First-principles data

## alpha-Al2O3 in R-3c, Be on Al's site, charge +1, spin 1, about C1 symmetry, nucleus: Be with 3 O at 1.58 to 1.60 Å, part of the defect, 2.8 Å from the atom with the most spin
HSE06 hybrid DFT results
smallest in absolute value of the three ⁹Be principal hyperfine couplings: -0.24 MHz
⁹Be hyperfine tensor principal value intermediate in absolute size: 0.38 MHz
⁹Be hyperfine tensor principal value of greatest absolute size: 0.63 MHz

## hexagonal gallium mononitride, Be_Ga-Mn_Ga associate, charge -1, spin 2, about Cs symmetry, nucleus: Be with 4 N at 1.82 to 1.83 Å, part of the defect, 3.13 Å from the atom with the most spin
HSE06 hybrid DFT results
smallest in absolute value of the three ⁹Be principal hyperfine couplings: -0.52 MHz
⁹Be hyperfine tensor principal value intermediate in absolute size: -0.52 MHz
⁹Be hyperfine tensor principal value of greatest absolute size: -1.56 MHz

## diamond (carbon), Be_C-Be_C associate, charge +1, spin 1/2, about Cs symmetry, nucleus: Be with 6 C at 1.60 to 1.97 Å and 1 Be at 1.84 Å, part of the defect, 3.22 Å from the atom with the most spin
HSE06 hybrid DFT results
smallest in absolute value of the three ⁹Be principal hyperfine couplings: 0.82 MHz
⁹Be hyperfine tensor principal value intermediate in absolute size: 1.69 MHz
⁹Be hyperfine tensor principal value of greatest absolute size: -1.93 MHz

## 4H-SiC in P63mc, Be on Si's site next to S on C's site, 4H polytype, charge +1, spin 1/2, on the hexagonal site of Si and the quasi-cubic site of C, about C1 symmetry, nucleus: Be with 2 C at 1.77 Å and 1 S at 2.09 Å, part of the defect, 2.08 Å from the atom with the most spin
HSE06 hybrid DFT results
smallest in absolute value of the three ⁹Be principal hyperfine couplings: -1.27 MHz
⁹Be hyperfine tensor principal value intermediate in absolute size: 4.58 MHz
⁹Be hyperfine tensor principal value of greatest absolute size: 4.83 MHz